| crystal | system | functional | remark | ¹⁷O isotropic hyperfine coupling constant [MHz] | oxygen-17 principal hyperfine parameter A of smallest magnitude [MHz] | ¹⁷O hyperfine tensor eigenvalue of second-largest magnitude [MHz] | ¹⁷O hyperfine principal value (largest in magnitude) [MHz] |
|---|---|---|---|---|---|---|---|
| a-InGaZnO$_4$ (low density, 5.53 g/cc) | O atom (neighbours Zn at 1.95 Å (which has 4 O), In at 2.08 Å (5 O), In at 2.08 Å (5 O); 3.44 Å from the defect) at an O vacancy holding one H (charge 0; as H on metal; the missing O was bonded to 3 In and 1 Ga; nearest metals In at 1.9 Å, Zn at 2.1 Å, In at 2.3 Å, Ga at 3.0 Å and Ga at 3.5 Å) | r²SCAN | not checked against measurements; a learned potential made the glass; this form is never the stable one in HSE06 | -50.4 | -40.1 | -40.3 | -70.8 |